Computed values

## F-exchanged Si(100)-(2×1):H (one H per dimer atom) with 3.4 H per nm² converted to F, 1.18 nm² surface cell
HSE06//r2SCAN+rVV10 results
remark: r2SCAN+rVV10 missed its lab check on level shifts
modification-induced vacuum level shift, measured against the potential deep inside the slab: 0.83 eV

## α-quartz SiO2(0001) with 9.7 geminal silanols per nm², after adsorbing 0.7 HF per nm², 1.44 nm² cell
HSE06//r2SCAN+rVV10 results
modification-induced vacuum level shift, measured against the potential deep inside the slab: -0.26 eV

## hydroxylated anatase TiO2(001), with 4.7 terminal OH per nm², after replacing 4.7 OH per nm² by Br, 1.28 nm² cell
rev-vdW-DF2//r2SCAN+rVV10 results
modification-induced vacuum level shift, measured against the potential deep inside the slab: 0.61 eV

## hydroxylated monoclinic HfO2(001), with 7.6 bridging OH per nm², after adsorbing 0.9 HF per nm², 1.05 nm² cell
rev-vdW-DF2//r2SCAN+rVV10 results
modification-induced vacuum level shift, measured against the potential deep inside the slab: -0.27 eV

## initially clean AlN(10-10) after adsorption of 2.2 H atoms per nm², 0.93 nm² surface cell
rev-vdW-DF2//r2SCAN+rVV10 results
modification-induced vacuum level shift, measured against the potential deep inside the slab: 0.20 eV

## HBr-adsorbed MgO(100) (surface density 11.4 HBr nm⁻², no preadsorbed species), 1.41 nm² surface cell
r2SCAN+rVV10 results
remark: a rebuilt layer, which a real surface needn't reach
modification-induced vacuum level shift, measured against the potential deep inside the slab: 2.50 eV

## initially clean InP(110) after adsorption of 12.2 Cl atoms per nm², 1.47 nm² surface cell
r2SCAN+rVV10 results
remark: a rebuilt layer, which a real surface needn't reach; this method missed its lab check on level shifts
modification-induced vacuum level shift, measured against the potential deep inside the slab: 1.54 eV

## originally adsorbate-free (111) facet of bixbyite In2O3 after an uptake of 10.1 HCl per nm², 1.78 nm² surface cell
rev-vdW-DF2//r2SCAN+rVV10 results
remark: a rebuilt layer, which a real surface needn't reach
modification-induced vacuum level shift, measured against the potential deep inside the slab: 1.87 eV

## (0001) surface of GaN, three quarters of its topmost gallium atoms capped by OH and the remainder by H2O, following adsorption of 7.6 HF per square nanometer, 1.05 nm² surface cell
RPBE//r2SCAN+rVV10 results
remark: a rebuilt layer, which a real surface needn't reach; the polar slab has an unscreened field; the starting surface has a lower form
modification-induced vacuum level shift, measured against the potential deep inside the slab: 0.82 eV

## a rearranged form of amorphous Al2O3 with OH, after replacing 0.9 OH per nm² by Br, 1.11 nm² cell
HSE06//r2SCAN+rVV10 results
remark: one patch of a glass that a learned potential made
modification-induced vacuum level shift, measured against the potential deep inside the slab: 0.35 eV

## HF-adsorbed a-InGaZnO4 (6.0 HF/nm², initially bare surface), 1.16 nm² surface cell
RPBE//r2SCAN+rVV10 results
remark: a rebuilt layer, which a real surface needn't reach; one patch of a glass that a learned potential made
modification-induced vacuum level shift, measured against the potential deep inside the slab: -0.77 eV

## a rearranged form of amorphous Si3N4 with NH2 and NH, after replacing 2.6 NH2 per nm² by F, 1.16 nm² cell
rev-vdW-DF2//r2SCAN+rVV10 results
remark: one patch of a glass that a learned potential made
modification-induced vacuum level shift, measured against the potential deep inside the slab: 0.78 eV

## initially bare wurtzite ZnO(10-10) after replacing 6.0 O per nm² by 2 F apiece, 1.34 nm² surface cell
r2SCAN+rVV10 results
modification-induced vacuum level shift, measured against the potential deep inside the slab: 1.32 eV

## initially bare Ge(100), with buckled dimers (p(2×2)), after adsorbing 4.7 Br per nm², 1.28 nm² cell
RPBE//r2SCAN+rVV10 results
remark: r2SCAN+rVV10 missed its lab check on level shifts
modification-induced vacuum level shift, measured against the potential deep inside the slab: 1.00 eV

## a rearranged form of bare β-Ga2O3(010), after replacing 0.7 O per nm² by 2 Br each, 1.37 nm² cell
r2SCAN+rVV10 results
remark: a rebuilt layer, which a real surface needn't reach
modification-induced vacuum level shift, measured against the potential deep inside the slab: -0.85 eV

## 2×1-reconstructed Si0.5Ge0.5(100) surface, one H per dimer atom, after 6.5 H per square nanometre are replaced by Br, 1.23 nm² surface cell
HSE06//r2SCAN+rVV10 results
remark: one random arrangement of the alloy; r2SCAN+rVV10 missed its lab check on level shifts
modification-induced vacuum level shift, measured against the potential deep inside the slab: 1.13 eV